DFT results

Formula & Symmetry & System & Theory & Remark & Formation energy E$_f$ [eV] \\
\hline
rhombohedral InAl$_3$As$_4$ & R3m, No. 160 & neutral point defect In$_{\mathrm{Al}}$ (site 3 of 3), 32-atom cell, from the pure elements & PBE & doubtful & 0.56 \\
IrPt & R-3m & neutral Pt-on-Ir antisite, 32-atom cell, Ir-rich & PBEsol & doubtful & -0.28 \\
tetragonal HfZrSi$_2$O$_8$ & I$\bar{4}$, No. 82 & neutral point defect Hf$_{\mathrm{Si}}$ (site 1 of 2), 24-atom cell, from the pure elements & PBE & - & -1.20 \\
tetragonal Cu$_2$GaAlSe$_4$ & I$\bar{4}$, No. 82 & neutral point defect Va$_{\mathrm{Ga}}$, 40-atom cell, from the pure elements & PBEsol & - & 2.53 \\
cubic HfSiO$_4$ & F$\bar{4}$3m, No. 216 & neutral point defect Va$_{\mathrm{Hf}}$, 24-atom cell, from the pure elements & LDA & doubtful: it includes the strain energy of another functional's geometry & 19.56 \\
trigonal InAl$_2$BP$_4$ & P3m1, No. 156 & neutral point defect Va$_{\mathrm{Al}}$ (site 1 of 2), 32-atom cell, from the pure elements & PBE & doubtful & 3.69 \\
Ni3IrSi4 & Pm & neutral Si-on-Ni antisite (site 1 of 3), 32-atom cell, from the pure elements & r2SCAN & doubtful: it includes the strain energy of another functional's geometry & 2.48 \\
orthorhombic PtSi & Pnma, No. 62 & neutral point defect Si$_{\mathrm{Pt}}$, 32-atom cell, Si-rich & SCAN & doubtful: it includes the strain energy of another functional's geometry & 1.76 \\
trigonal MgCdTe$_2$ & P3m1, No. 156 & neutral point defect Va$_{\mathrm{Cd}}$, 36-atom cell, from the pure elements & PET-OMat-S (machine-learned potential) & - & 2.33 \\
monoclinic W$_3$MoSi$_8$ & P2/m, No. 10 & neutral point defect Va$_{\mathrm{Si}}$ (site 1 of 4), 24-atom cell, from the pure elements & MACE-MPA-0 (machine-learned potential) & - & 1.95 \\
monoclinic Pb$_4$SnTe$_5$ & C2/m, No. 12 & neutral point defect Sn$_{\mathrm{Te}}$ (next to 5 Pb and 1 Sn), 30-atom cell, from the pure elements & rSCAN & doubtful: it includes the strain energy of another functional's geometry & 1.84 \\
Cd3SSe2 & Cm & neutral Cd vacancy (site 4 of 6), 36-atom cell, from the pure elements & MACE-MPA-0+D3(BJ) (machine-learned potential) & - & 2.19 \\
tetragonal Hf$_2$SnSiO$_8$ & I$\bar{4}$m2, No. 119 & neutral point defect Sn$_{\mathrm{Hf}}$ (8-fold site), 24-atom cell, from the pure elements & PBE & doubtful & 6.59 \\
tetragonal WGeSi & I4mm, No. 107 & neutral point defect Ge$_{\mathrm{W}}$, 27-atom cell, from the pure elements & LDA & doubtful: it includes the strain energy of another functional's geometry & 3.96 \\
thortveitite-type Mn$_2$V$_2$O$_7$ & - & neutral point defect Va$_{\mathrm{O}}$ (4-fold site), 33-atom cell, from the pure elements & PBE & - & 4.22 \\
trigonal In$_2$GaSbAs$_2$ & P3m1, No. 156 & neutral point defect Ga$_{\mathrm{In}}$ (site 1 of 4), 48-atom cell, from the pure elements & r2SCAN & doubtful: it includes the strain energy of another functional's geometry & 0.22 \\